Q: What does DFT-HSE06 give for the (112̄0) face of YZnAsO (R3̄m) (t_film = 7.8 Å)?
A: The electron affinity is 2.62 eV.

Q: What does HISS give for a sheet of In2Po5?
A: The electron affinity is 3.55 eV.

Task: estimate the DFT-PBEsol result for the (112̄0) face of ordered Mg₀.₅Cd₀.₅Se (R3̄m) (t_film = 3.9 Å).
Answer: electron affinity 4.05 eV

Q: What does SCAN+rVV10 give for the (010) face of In₂Ga₂P₃As (Cm) (t_film = 10.1 Å)?
A: The electron affinity is 3.85 eV.